Calculated properties

PdMnSbBi (space group #156), (0001) biaxial strain, ε∥ = +1.5%, ε⊥ = 0
functional: DFT-PBEsol
density of states within about 0.4 eV of the Fermi level: 0.621 states/eV per atom
largest spin moment on one atom: 3.488 μB
energy relative to the unstrained cell: 4.404 meV/atom
mean in-plane stress, positive in tension: 2.271 GPa